Calculated properties

DFT-r2SCAN gives orthorhombic InGa2N3 in Cmc21 a per-atom electron population of the occupied Ga(4p) states of 1.0, an occupied Ga 4p band center relative to the valence band maximum of -3.42 eV, a per-atom electron population of the occupied N(2p) states of 4.2 and an occupied N 2p band center relative to the valence band maximum of -2.60 eV. DFT-r2SCAN gives orthorhombic Ti5Ir in Cmmm a magnetic moment of 0.00 μB/atom.